formula; functional; remark; result
monoclinic ZrO2(11-1) covered by hexagonal TiSe(10-10); r2SCAN+rVV10 with HSE06 band edges; this method failed a lab check: a barrier's change between two metals on one substrate; "n-type Schottky barrier height 1.24 eV; p-type Schottky barrier height 3.96 eV"
a-ZrO2 with a Sc3Al metal gate; r2SCAN with HSE06 band edges; "a learned potential made the glass; doubtful"; p-type Schottky barrier height 4.35 eV
orthorhombic BaB2Se6(001) covered by delafossite PtCoO2(01-12); r2SCAN+rVV10; this method failed a lab check: work of separation; interface separation energy 0.777 J/m²
I4/mcm Ir3Si(101) on Pnma YFeO3(110); r2SCAN+rVV10; -; "shortest interatomic distance across the interface 1.70 Å; interface dipole Δ 1.70 eV"
cubic PbTiO3(100) covered by orthorhombic Sr3Sn2O7(100); r2SCAN+rVV10; -; "interface separation energy 2.94 J/m²; shortest interatomic distance across the interface 1.94 Å; interface dipole Δ -2.43 eV"
In2Se3-oct on PbI2; r2SCAN+rVV10 with HSE06 band edges; -; conduction band offset (In2Se3-oct relative to PbI2) -1.10 eV
GaSb/In0.6875Ga0.3125As0.9375Sb0.0625 on In0.6875Ga0.3125As0.9375Sb0.0625(001); HSE06 + spin-orbit coupling; -; "conduction band offset (In0.6875Ga0.3125As0.9375Sb0.0625 relative to GaSb) -0.976 eV; valence band offset (GaSb relative to In0.6875Ga0.3125As0.9375Sb0.0625) 0.636 eV; computed E_g(GaSb) 0.690 eV; computed E_g(In0.6875Ga0.3125As0.9375Sb0.0625) 0.349 eV"
rhombohedral NaLuS2(10-14) covered by pyrite-type PdAs2(100); r2SCAN+rVV10; this method failed a lab check: work of separation; interface separation energy 0.542 J/m²
tetragonal SnO2(100) covered by cubic AgCl(110), fit 3; r2SCAN+rVV10; -; "interface separation energy 0.551 J/m²; shortest interatomic distance across the interface 2.18 Å; interface dipole Δ 0.175 eV"
bilayer with InOBr on top of In2Se3-down; r2SCAN+rVV10; -; "binding energy E_b 9.98 meV/Å²; vertical distance between the layers 3.48 Å; interface dipole Δ -0.00167 eV"
monoclinic Bi2O3(010) covered by hexagonal NbSe2(0001); r2SCAN+rVV10 with HSE06 band edges; this method failed a lab check: a barrier's change between two metals on one substrate; "n-type Schottky barrier height 2.45 eV; p-type Schottky barrier height 0.612 eV"
Fm-3m NbN(100) on P21/c NdCuS2(110); r2SCAN+rVV10 with HSE06 band edges; "this method failed a lab check: a barrier's change between two metals on one substrate; 4f levels left out"; "n-type Schottky barrier height 0.167 eV; p-type Schottky barrier height 1.90 eV"
hexagonal WC(10-10) covered by β′-NbRu(101), fit 2; r2SCAN+rVV10; -; "interface separation energy 5.14 J/m²; shortest interatomic distance across the interface 2.00 Å; contact potential -1.06 eV"
cubic SrF2(111) covered by α-BaCu2S2(101); r2SCAN+rVV10; -; "interface separation energy 0.582 J/m²; shortest interatomic distance across the interface 2.76 Å"
Pm-3m ScAl3(110) on F-43m BN(110); r2SCAN+rVV10 with HSE06 band edges; this method failed a lab check: a barrier's change between two metals on one substrate; "n-type Schottky barrier height 2.48 eV; p-type Schottky barrier height 3.31 eV"
B2 YAg(111) covered by rock-salt InTe(111); r2SCAN+rVV10; -; "interface separation energy 2.57 J/m²; shortest interatomic distance across the interface 2.99 Å; contact potential 2.40 eV"